HSE06 run on cubic Y2O3 in Ia-3, interstitial H, charge 0, spin 1/2, about C3 symmetry, nucleus: Y with 6 O at 2.27 to 2.29 Å, 4.38 Å from the atom with the most spin, mean of 3 alike (remark: this charge is never the stable one; the isotropic part lacks core polarization) finished: principal ⁸⁹Y hyperfine value (smallest in size) = -2.35 MHz, principal ⁸⁹Y hyperfine value (middle in size) = -2.37 MHz, principal ⁸⁹Y hyperfine value (largest in size) = -3.67 MHz